Computed values

1. In-Ga-Zn oxide (amorphous, 3:1:2 metal atomic ratio), O atom (bonded to 2 In, 1 Ga and 1 Zn; 3.17 Å from the defect) at an O vacancy (charge 0; the missing O was bonded to 2 In and 1 Ga; nearest metals In at 1.7 Å, In at 1.9 Å, Ga at 2.3 Å, In at 3.3 Å and In at 3.7 Å): r²SCAN (remark: not checked against measurements; a learned potential made the glass; it may ionize in a larger cell; with the core hole its sign may differ) initial-state O 1s binding-energy shift (relative to its element's mean in the defect-free film) 0.12 eV, initial-state O 1s binding-energy shift (relative to the same atom without the defect) 0.15 eV
2. ZnO (P63mc) with Hf on 2.08% of the Zn sites (8.8×10²⁰ cm⁻³), periodic array of neutral dopants, at the undoped r2SCAN lattice, no spin-orbit coupling: TASK on r2SCAN geometries (remark: not checked against measurements) mean energy of the Hf d level in the conduction band (above the valence band edge) 5.46 eV, bottom of the Hf d level in the conduction band (above the valence band edge) 5.37 eV, top of the Hf d level in the conduction band (above the valence band edge) 5.66 eV, filling of the Hf d level in the conduction band 0.0 %, share on Hf of the Hf d level in the conduction band 68 %
3. silicon (100)-(2×1) with a single hydrogen on each dimer atom, etch step (*Ge)(*Si)(*SiH)SiF + HF(g) → (*Si)(*SiH)SiF2 + *GeH (HF breaking the Si-Ge back bond; Ge in place of one of the site's Si neighbours), 1.18 nm² slab cell: r2SCAN+rVV10 zero-point correction to the activation barrier (from the adsorbed state) -0.11 eV, zero-point correction to the transition-state energy (relative to the separated reactants) -0.05 eV, zero-point correction to the adsorption energy before reaction 0.07 eV, zero-point correction to the reaction energy (from the separated reactants to the product) 0.01 eV
4. amorphous SiO₂ with a methylated surface, used as a model of SiOCH, having 2.8 Si-CH₃ and 1.4 OH per square nanometer, benzaldehyde adsorbed, in-plane cell area 1.45 nm²: transition-state theory on HSE06-D3(BJ)//r2SCAN+rVV10 (remark: not checked against measurements; a lower, reacted state exists; one patch of a glass that a learned potential made; the slab may have a lower form) Arrhenius activation energy of molecular desorption (250 °C) 0.80 eV, log10 of the rate constant of molecular desorption in s⁻¹ (150 °C) 8.0, log10 of the rate constant of molecular desorption in s⁻¹ (250 °C) 9.9, log10 of the rate constant of molecular desorption in s⁻¹ (350 °C) 11.1, log10 of the rate constant of molecular desorption in s⁻¹ (450 °C) 11.9
5. unsupported 10-cation-layer slab model of the (01-12) surface of α-Al₂O₃ (corundum, R-3c), indexing cell: 4.8 × 4.8 × 13.0 Å, adsorbates: none: PBEsol on r2SCAN+rVV10 geometries (remark: not checked against measurements) surface energy (mean of both faces) 1.84 J/m2, energy relative to the bulk α (corundum, R-3c) phase 278.6 meV per cation, magnitude of the difference between its faces' vacuum levels 0.00 eV
6. amorphous In-Ga-Zn oxide (In:Ga:Zn = 1:3:6), Ga atom (bonded to 4 O at 1.82 to 1.91 Å), defect-free, quenched sample 1: LAK on r2SCAN geometries (remark: such values missed their lab check; a learned potential made the glass) quadrupole coupling C_Q of ⁷¹Ga 11.8 MHz
7. gaseous Os(OH)4, name: tetrahydroxoosmium: r2SCAN-D4//ωB97X-D3(BJ) (remark: a ground state's spin is unsure) electronic energy of the singlet relative to the triplet 0.23 eV, electronic energy of the quintet relative to the triplet 0.14 eV
8. SiI₂N(C(CH₃)(NCH₃))(CH₃)* → SiIN(C(CH₃)(NCH₃))(CH₃)* + I* on the Si-terminated NiSi₂(111) surface: rev-vdW-DF2 (remark: not checked against measurements) reaction energy (each species adsorbed separately) -0.39 eV
9. gaseous GeMe3(OSiMe3), name: trimethyl(trimethylsiloxy)germane: ωB97M-V//ωB97X-D3(BJ) C 2p share of the orbital emptied by vertical ionization 45 %, O 2p share of the orbital emptied by vertical ionization 41 %, C 2s share of the orbital emptied by vertical ionization 4 %, root-mean-square radius of the orbital emptied by vertical ionization 2.2 Å
10. interstitial H in amorphous In-Zn oxide (In:Zn = 1:1), 162-atom sample no. 2: HISS + transition-state theory with r2SCAN prefactors (remark: a learned potential made the glass; the activation energy is too high, to judge by measurements) log10 of the defect's diffusivity in cm²/s (charge +1, at 100 °C) -19.1, log10 of the defect's diffusivity in cm²/s (charge +1, at 200 °C) -15.3, log10 of the defect's diffusivity in cm²/s (charge +1, at 300 °C) -12.9, log10 of the defect's diffusivity in cm²/s (charge +1, at 400 °C) -11.2
11. SiO₂/Si(111) stack, Si atom (bonded to 1 O at 1.67 Å and 3 Si at 2.32 to 2.38 Å; 5.4 Å from the defect's centre; 0.8 Å into the Si from the interface) at interstitial H (charge +1; 1.2 Å into the amorphous SiO2 from the interface) in a stack: HSE06 ΔSCF (remark: atoms' shifts narrowly missed their lab check; one small model of the interface; a lower structure may be missing; the frozen core made Si's shifts 12% too large in test molecules) core-level Si 2p binding-energy shift (relative to the same atom without the defect) 0.39 eV
12. gas-phase reaction WO2Cl2 → WOCl2 + O: a collision-limit estimate on ωB97M-V//PBE0-D3(BJ) with Lindemann falloff (remark: not checked against measurements; unsure, as CCSD(T) disagrees; a ground state's spin is unsure) log10 of an upper bound on the rate constant in s⁻¹ (300 °C, in 100 Pa of N2) -41.9